Simulation summary

When unstrained ZnS (sphalerite, F-43m) is measured, the band gap is 3.6 eV. HSE06 predicts that zinc-blende ZnS ((110) plane strained biaxially by +1.6%, remaining dimensions unchanged) has a computed minimum vertical band gap of 3.110 eV, an elastic strain energy of 4.719 meV atom⁻¹ and an avg. in-plane stress (+ = tension) of 2.648 GPa.

r2SCAN+D3(BJ) predicts that trigonal MoW₃S₄Te₄ (space group No. 156) (remark: without LO-TO splitting) has a highest-frequency Γ mode without LO–TO splitting of 420 cm^-1.